Simulation summary

* SrCr3Mn4O12 [No. 204]: PBE+U ΔE_f -2.11 eV atom⁻¹
* Na3GaO3 [C2/m]: DFT-PBEsol static k value 12.4
* AuAg2 [P-3m1]: rSCAN density of states at the Fermi energy 0.257 states/eV per atom, average electron speed at the Fermi level 13.75 10⁵ m/s
* nickel (Ni): DFT (LDA) electronic density of states near the Fermi level (within about 0.2 eV) 1.615 states/eV per atom, average electron speed at the Fermi level 2.929 10⁵ m/s, degree of spin polarisation around E_F -78.42 %, VRH shear modulus G 114.0 GPa, Young's modulus E in the Hill approximation 298.6 GPa, C11 352.6 GPa; vs experiment: shear modulus = 80 GPa, Young's modulus = 207 GPa (bulk), C11 = 246.5 GPa (fcc)
* RuCo5Ni [No. 8]: DFT-PBE electronic density of states near the Fermi level (within about 0.2 eV) 1.419 states/eV per atom, degree of spin polarisation around E_F -41.47 %, largest atomic spin magnetic moment 1.800 μB
* L11 NiCu [No. 166]: revPBE (remark: doubtful: it includes the strain energy of another functional's geometry) relative energy E_rel (reference: P4/mmm structure) -41.62 meV per atom
* AuCuSnSb [P3m1]: PET-MAD-S 1.6 (machine-learned potential) C44 26.57 GPa, polycrystalline Poisson's ratio ν (Hill average) 0.346, v_L (polycrystal) 3.526 km s⁻¹, polycrystalline shear wave velocity 1.713 km s⁻¹, Debye temperature from elastic constants 207.5 K
* In2AlP2As [No. 8], -2% uniaxial strain along [010]: PBE0 computed energy gap 2.40 eV
* Sc2AlP3 [No. 187]: DFT-PBEsol a-axis lattice constant 3.648 Å, c 9.275 Å, density 3.260 g cm⁻³, mean nearest-neighbour (NN) spacing 2.600 Å, distance from scandium to the closest atom in its first coordination shell 2.624 Å, maximum distance from Sc to its first-shell neighbors 2.646 Å
* Pb2TeS [No. 46]: DFT-PBE (remark: doubtful: it includes the strain energy of another functional's geometry) ΔE_f -0.29 eV atom⁻¹
* Hf3ZrS6Se2 [No. 6]: PBE+D3(BJ) ΔE_f -1.61 eV atom⁻¹
* CoNiGeSi [No. 4], +3% biaxial strain in the (010) plane: RPBE electronic density of states near the Fermi level (within about 0.2 eV) 0.479 states/eV per atom
* ZnMnTe2 [No. 160]: DFT-PBEsol (remark: not the ground state) cell volume per atom 29.7 Å³/atom
* Al2AsNO8 [P222]: PBE+D3(BJ) cell volume per atom 14.4 Å³/atom
* ZrO2 [P42/nmc], +0.8% uniaxial strain along [100]: DFT-PBEsol strain-induced change in total energy 0.469 meV per atom, uniaxial stress σ (positive in tension) 1.861 GPa
* Zr3HfO8 [No. 123], at 6 GPa: DFT (r2SCAN) cell volume per atom 10.7 Å³/atom